Calculated properties

r2SCAN+U gives Zn2Ni3O8 (space group P6_3mc) a ΔE_f of -1.01 eV per atom.

DFT-r2SCAN predicts that BaCu2Ga (space group R-3m) has a ΔE_f of -0.25 eV per atom.

r2SCAN+rVV10 predicts that Ag3IrCl7 (space group Cm) has a ΔE_f of -0.65 eV per atom.

DFT-r2SCAN gives Mg2Pt2Zn3 (space group C2/m) a ΔE_f of -0.57 eV per atom.

DFT-r2SCAN gives Ce2Ru2In3 (space group Pnma) a ΔE_f of -0.59 eV per atom.

DFT-r2SCAN predicts that Ca3LaSn2 (space group Pmc21) has a ΔE_f of -0.74 eV per atom.

DFT-r2SCAN gives Rh2PdB2 (space group Cc) a ΔE_f of -0.31 eV per atom.

DFT-r2SCAN gives Rh3Pt2Ga3 (space group Immm) a ΔE_f of -0.55 eV per atom.

DFT-r2SCAN predicts that InMo4Se8 (space group F-43m) has a ΔE_f of -0.67 eV per atom.

r2SCAN+rVV10 gives CsAg2NbBr8 (space group P-1) a ΔE_f of -0.95 eV per atom.

DFT-r2SCAN predicts that SrPuO3 (space group Imma) has a ΔE_f of -3.32 eV per atom.

r2SCAN+rVV10 predicts that Na6ZnTe4 (space group P6_3mc) has a ΔE_f of -1.00 eV per atom.

r2SCAN+U gives DyFe3(BO3)4 (space group P3_121) a ΔE_f of -2.50 eV per atom.

r2SCAN+rVV10 predicts that Rb2TlRhBr6 (space group Fm-3m) has a ΔE_f of -1.19 eV per atom.

r2SCAN+rVV10 predicts that Cs2PdI6 (space group I4/mmm) has a ΔE_f of -0.93 eV per atom.

DFT-r2SCAN predicts that Ni3Ir2B2 (space group C2/m) has a ΔE_f of -0.17 eV per atom.